{"formula": "reaction Ti(N(CH3)2)3Cp(g) + 8 Al(CH3)2Cl(g) + 9/2 H2(g) → Al3Ti(s) + AlCp(g) + 4 Al(CH3)Cl2(g) + 3 CH3NCH2(g) + 12 CH4(g)", "xc": "ωB97M-V with measured sublimation enthalpies and rev-vdW-DF2's formation energy of the solid", "remark": "this method missed its lab check", "reaction enthalpy at 298 K [eV]": -2.09}
{"formula": "first-order saddle point on the gas-phase ligand-exchange pathway from CrO2Cl2 + Al(CH3)3 to CrO2(CH3)Cl + Al(CH3)2Cl", "case": "singlet PES", "xc": "ωB97X-D3(BJ)", "Al-Cl distance (forming bond) [Å]": 3.70, "Al-Cl Mayer bond order (forming bond)": 0.00}